amorphous In-Ga-Zn oxide (In:Ga:Zn = 1:3:2), O atom (bonded to 1 In, 1 Ga and 1 Zn; 2.63 Å from the defect) at an O vacancy holding two H (charge +2; as one H on metal and a hydroxyl; the missing O was bonded to 1 In, 1 Ga and 2 Zn; nearest metals Ga at 1.7 Å, Zn at 2.1 Å, Zn at 2.3 Å, In at 2.8 Å and Ga at 3.5 Å) by r2SCAN (remark: such values missed their lab check; a learned potential made the glass) → quadrupole coupling C_Q of ¹⁷O 5.25 MHz, field-gradient asymmetry η 0.58